At the r2SCAN + SOC level, rhombohedral HgGaSbTe (space group R3m) (remark: The undoped crystal's own electrons and holes change the coefficient by 10 μV/K or more up to 10¹⁸ per cm³ at 300 K, up to 10¹⁹ at 600 K and up to 10²⁰ at 900 K, and the second set's often at heavier doping and lower temperature too. Those values, of which some even have their sign reversed, hang on the gap, and on giving electrons and holes the same relaxation time. r2SCAN can close a real gap. HSE06 gives these bands a gap of 0.01 eV) shows a S (undoped, τ ∝ 1/DOS, 300 K) of -91 uV/K, a S (undoped, τ ∝ 1/DOS, 600 K) of -82 uV/K and a S (undoped, τ ∝ 1/DOS, 900 K) of -68 uV/K.